TiNb2CN2 (space group Imm2), (010) surface, 6.5 Å film; optB88-vdW (remark: doubtful: it includes the strain energy of another functional's geometry); surface energy γ 1.66 J/m²
PtSeTe (space group P3m1, trigonal), (11-20) face, 7.8 Å thick film; DFT-PBE; density of states within about 0.2 eV of the Fermi energy 0.668 states/eV per atom
NbMo2 (space group P-3m1, trigonal), Sn on the Nb site (Sn_Nb), 25% Sn doping, in-plane biaxial strain of +2.4%, (0001) orientation (pseudocubic {111}); LDA (VWN); density of states within about 0.4 eV of the Fermi energy 0.632 states/eV per atom
SnPbSe2 (space group P4/mmm, tetragonal); WC (remark: doubtful: it includes the strain energy of another functional's geometry); alloy formation enthalpy from the Fm-3m parent compounds SnSe and PbSe 5.402 meV per atom